Computed values

scalar-relativistic r2SCAN gives an isolated Kr⁰–Ag⁰ atom pair (lowest state found, a positive value means Ag is the positive end of the dipole) a dipole moment at R = 1.3 Å of -1.88 D, a dipole moment at R = 1.4 Å of -2.09 D, a dipole moment at R = 1.5 Å of -2.32 D, a dipole moment at R = 1.6 Å of -2.55 D, a dipole moment at R = 1.8 Å of -2.88 D and a dipole moment at R = 2 Å of -2.97 D.
rev-vdW-DF2 gives the band of the bend of OH bonded to two Hf (the lower in wavenumber of 2 such; 4 modes per cell) on aminated monoclinic HfO2(001), with 3.8 bridging NH2 and 3.8 bridging OH per nm² (cell area 1.1 nm²) (remark: not checked against measurements) an infrared intensity I$_{⊥}$ (per cell, field perpendicular to the surface plane) of 56 km/mol.
r2SCAN-D4//ωB97X-D3(BJ) predicts that dissociative ionization of gaseous C$_{2}$H$_{5}$F to CH$_{2}$F⁺ + CH$_{3}$ + 2e⁻ by electron impact (parent molecule: fluoroethane) has a thermodynamic threshold (T = 0 K) of 12.83 eV.
HSE06 ΔSCF gives an O atom (bonded to 2 Si at 1.61 to 1.62 Å with an angle of 122°; 3.3 Å from the defect's centre; 0.5 Å into the amorphous SiO2 from the interface) at a Si dangling bond (backed by three Si, a centre of the Pb family) (charge 0; spin moment 1 μB; 2.2 Å into the Si from the interface) in a stack of SiO2 on Si(110) (model 2) (remark: atoms' shifts narrowly missed their lab check; one small model of the interface; the mean of any spin-split line) a ΔBE (O 1s, same atom, with defect minus without) of -0.02 eV.